Computed values

Formula  Symmetry  Theory  Result
WRhCoCu intermetallic  F-43m, cubic  GGA-PBEsol  electronic density of states near the Fermi level (within about 0.2 eV) 0.899 states/eV per atom; mean magnitude of the group velocity on the Fermi surface 2.092 10⁵ m/s; spin polarisation near the Fermi level 19.00 %
PbMg4S3Se2  Imm2, orthorhombic  HSE06 hybrid DFT  heat of formation -1.2 eV/atom